Calculated properties

ZnIn2SnSb4 (I-42m)
functional: r2SCAN+rVV10
κ$_L$ along the highest-κ direction at 300 K (r2SCAN, BTE): 11.19 W m-1 K-1

strontium zinc oxysulfide (SrZnOS) (P6$_3$mc)
functional: r²SCAN
κ$_L$ along the highest-κ direction at 300 K (r2SCAN, BTE): 6.15 W m-1 K-1

ordered Mg$_{0.5}$Zn$_{0.5}$O (Pna2$_1$), temperature: 300, grain: 20
functional: r²SCAN
κ$_L$ along the highest-κ direction at 300 K (r2SCAN, BTE): 27.00 W m-1 K-1
Tr(κ$_L$)/3 of the isotopically pure material at 300 K (BTE, r2SCAN functional): 26.36 W m-1 K-1
relative weight of four-phonon processes in the scattering of heat-conducting phonons at 300 K (r2SCAN Boltzmann transport): 5.3 %
mean free path above which phonons carry half of the heat at 300 K (Boltzmann transport, r²SCAN): 160.0 nm
lattice thermal conductivity along the a axis at 300 K from the Boltzmann transport equation with r2SCAN: 23.65 W m-1 K-1
κ$_{ph}$(300 K) parallel to b from the Peierls–Boltzmann equation at the r²SCAN level: 24.26 W m-1 K-1

SnV$_4$O$_{12}$ (P$\bar{1}$), temperature: 300
functional: r2SCAN+rVV10
κ$_L$ along the highest-κ direction at 300 K (r2SCAN, BTE): 4.52 W m-1 K-1
Tr(κ$_L$)/3 of the isotopically pure material at 300 K (BTE, r2SCAN functional): 3.38 W m-1 K-1
relative weight of four-phonon processes in the scattering of heat-conducting phonons at 300 K (r2SCAN Boltzmann transport): 12.7 %
mean free path above which phonons carry half of the heat at 300 K (Boltzmann transport, r²SCAN): 20.9 nm
lattice thermal conductivity along the a axis at 300 K from the Boltzmann transport equation with r2SCAN: 3.71 W m-1 K-1
κ$_{ph}$(300 K) parallel to b from the Peierls–Boltzmann equation at the r²SCAN level: 4.47 W m-1 K-1

AgZn$_2$GaS$_4$ (I$\bar{4}$2m)
functional: r²SCAN
κ$_L$ along the highest-κ direction at 300 K (r2SCAN, BTE): 5.08 W m-1 K-1

chalcopyrite CdSnP2 (I-42d)
functional: r²SCAN
κ$_L$ along the highest-κ direction at 300 K (r2SCAN, BTE): 17.67 W m-1 K-1

ScAsS (Pnma), temperature: 300
functional: r²SCAN
remark: without scattering by electrons
κ$_L$ along the highest-κ direction at 300 K (r2SCAN, BTE): 11.64 W m-1 K-1
Tr(κ$_L$)/3 of the isotopically pure material at 300 K (BTE, r2SCAN functional): 8.64 W m-1 K-1
lattice thermal conductivity along the a axis at 300 K from the Boltzmann transport equation with r2SCAN: 3.14 W m-1 K-1
κ$_{ph}$(300 K) parallel to b from the Peierls–Boltzmann equation at the r²SCAN level: 11.64 W m-1 K-1
r2SCAN BTE lattice thermal conductivity along c at 300 K: 11.03 W m-1 K-1

Ba$_3$Hf$_2$O$_7$ (I4/mmm)
functional: r²SCAN
κ$_L$ along the highest-κ direction at 300 K (r2SCAN, BTE): 5.06 W m-1 K-1

SrZn$_2$N$_2$ (P$\bar{3}$m1), temperature: 300, grain: 1
functional: r²SCAN
κ$_L$ along the highest-κ direction at 300 K (r2SCAN, BTE): 8.92 W m-1 K-1
Tr(κ$_L$)/3 of the isotopically pure material at 300 K (BTE, r2SCAN functional): 8.80 W m-1 K-1
relative weight of four-phonon processes in the scattering of heat-conducting phonons at 300 K (r2SCAN Boltzmann transport): 7.4 %
mean free path above which phonons carry half of the heat at 300 K (Boltzmann transport, r²SCAN): 30.8 nm
lattice thermal conductivity along the a axis at 300 K from the Boltzmann transport equation with r2SCAN: 8.43 W m-1 K-1
κ$_{ph}$(300 K) parallel to b from the Peierls–Boltzmann equation at the r²SCAN level: 8.43 W m-1 K-1

Ca$_6$N$_3$IBr$_2$ (P$\bar{3}$m1)
functional: r²SCAN
κ$_L$ along the highest-κ direction at 300 K (r2SCAN, BTE): 5.31 W m-1 K-1

La$_2$N$_2$S (C2/c)
functional: r²SCAN
κ$_L$ along the highest-κ direction at 300 K (r2SCAN, BTE): 3.84 W m-1 K-1

orthorhombic BaZn$_2$As$_2$
functional: r²SCAN
κ$_L$ along the highest-κ direction at 300 K (r2SCAN, BTE): 2.95 W m-1 K-1
r2SCAN isotope effect P = (κ$_{pure}$ − κ$_{nat}$)/κ$_{nat}$ on the lattice thermal conductivity at 300 K: 0.8 %

Mg2HgS3 (Fdd2)
functional: r²SCAN
κ$_L$ along the highest-κ direction at 300 K (r2SCAN, BTE): 1.79 W m-1 K-1

CaAs$_2$O$_6$ (P6$_3$/mcm)
functional: r²SCAN
κ$_L$ along the highest-κ direction at 300 K (r2SCAN, BTE): 23.85 W m-1 K-1

CdAl$_4$Sb$_4$S (Cm), temperature: 300
functional: r²SCAN
κ$_L$ along the highest-κ direction at 300 K (r2SCAN, BTE): 9.85 W m-1 K-1
Tr(κ$_L$)/3 of the isotopically pure material at 300 K (BTE, r2SCAN functional): 7.82 W m-1 K-1
relative weight of four-phonon processes in the scattering of heat-conducting phonons at 300 K (r2SCAN Boltzmann transport): 18.1 %
mean free path above which phonons carry half of the heat at 300 K (Boltzmann transport, r²SCAN): 178.2 nm
lattice thermal conductivity along the a axis at 300 K from the Boltzmann transport equation with r2SCAN: 6.93 W m-1 K-1
κ$_{ph}$(300 K) parallel to b from the Peierls–Boltzmann equation at the r²SCAN level: 9.85 W m-1 K-1

InGeTe$_3$ (P$\bar{3}$1m)
functional: r2SCAN+rVV10
κ$_L$ along the highest-κ direction at 300 K (r2SCAN, BTE): 2.24 W m-1 K-1

ZnAlAsSe (Pmn2$_1$), temperature: 300
functional: r²SCAN
κ$_L$ along the highest-κ direction at 300 K (r2SCAN, BTE): 16.07 W m-1 K-1
Tr(κ$_L$)/3 of the isotopically pure material at 300 K (BTE, r2SCAN functional): 15.63 W m-1 K-1
relative weight of four-phonon processes in the scattering of heat-conducting phonons at 300 K (r2SCAN Boltzmann transport): 10.5 %
mean free path above which phonons carry half of the heat at 300 K (Boltzmann transport, r²SCAN): 166.7 nm
lattice thermal conductivity along the a axis at 300 K from the Boltzmann transport equation with r2SCAN: 16.07 W m-1 K-1
κ$_{ph}$(300 K) parallel to b from the Peierls–Boltzmann equation at the r²SCAN level: 14.39 W m-1 K-1

Ag2BeSiTe4 (I-4)
functional: r²SCAN
κ$_L$ along the highest-κ direction at 300 K (r2SCAN, BTE): 1.66 W m-1 K-1

β-aluminium titanate
functional: r²SCAN
κ$_L$ along the highest-κ direction at 300 K (r2SCAN, BTE): 13.27 W m-1 K-1

Sb$_2$TeSe$_2$ (C2/m)
functional: r2SCAN+rVV10
κ$_L$ along the highest-κ direction at 300 K (r2SCAN, BTE): 1.48 W m-1 K-1

Al$_5$O$_6$(BO$_3$) (Cmc2$_1$)
functional: r²SCAN
κ$_L$ along the highest-κ direction at 300 K (r2SCAN, BTE): 11.60 W m-1 K-1

SrZr(BO$_3$)$_2$ (R$\bar{3}$)
functional: r²SCAN
κ$_L$ along the highest-κ direction at 300 K (r2SCAN, BTE): 5.25 W m-1 K-1

zinc-blende BeS (F-43m)
functional: r²SCAN
κ$_L$ along the highest-κ direction at 300 K (r2SCAN, BTE): 150.09 W m-1 K-1
r2SCAN isotope effect P = (κ$_{pure}$ − κ$_{nat}$)/κ$_{nat}$ on the lattice thermal conductivity at 300 K: 8.4 %

Fe$_3$Al$_2$Si$_3$ (P$\bar{1}$)
functional: r²SCAN
κ$_L$ along the highest-κ direction at 300 K (r2SCAN, BTE): 12.42 W m-1 K-1